DFT results

At the r2SCAN+rVV10 level, HfBr4/a-SiO2 (2.1 OSiMe3 nm⁻², 2.1 OH nm⁻²) (non-dissociative adsorption, θ = 0.69 nm⁻²) (remark: distant slab atoms move, so it may depend on the cell's size; one small patch, and a learned potential made the glass; the surface is metastable, as it has a lower form) shows a shortest adsorbate–surface Hf–O distance of 2.29 Å and a largest change in bromine-hafnium bond length on adsorption of 0.123 Å.
According to r2SCAN+rVV10, Hf(OMe)4 adsorbed on Si(100)-(2×1), with one OH and one H on each dimer, and every OH on the same side of the row (non-dissociative adsorption, θ = 0.85 nm⁻²) has a shortest adsorbate–surface Hf–O distance of 2.25 Å, a closest H···O hydrogen-bonding contact, surface O-H as donor of 1.78 Å, a largest change in hafnium-oxygen bond length on adsorption of 0.089 Å and a largest change in carbon-oxygen bond length on adsorption of 0.028 Å.